Simulation summary

According to HSE06, In on Ga's site next to Mg on Ga's site in wurtzite GaN (P63mc) (remark: a level of In_Ga–Mg_Ga(0) may be missing) has a total magnetic moment in charge state 0 of 1 Bohr magnetons.
According to r2SCAN with HSE06 band edges, substitutional Mg on the Cu site in Cu$_2$B$_2$SeS$_3$ (C2) (in the growth limit that most favours this defect) has a charge-state +1 formation energy (E$_F$ at the VB maximum) of 0.46 eV and a charge-state -1 formation energy (E$_F$ at the VB maximum) of 4.72 eV.